When the (110) surface plane of zincblende gallium(III) nitride (15.9 Å film) is calculated with DFT-PBEsol, the E_vac − E_VBM is 5.82 eV. Experimentally, GaN (P63mc) has an ionisation energy of 7.5 eV (p-type; sum of electron affinity and band gap). When WSiC2 (P63mc) is calculated with PET-OMat-S (machine-learned potential) (remark: without LO-TO splitting), the highest optical phonon frequency at Γ is 802 cm-1. We ran DFT (LDA) on a two-dimensional crystal of HfSnS₂Se₂ (P2/m, monoclinic) (2 layers) and found that its work function φ is 6.32 eV. When PtPd₂Ni₃Si₃ (Amm2, orthorhombic) is calculated with DFT-PBE, the N(E) within ~0.2 eV of EF is 0.253 states/eV per atom.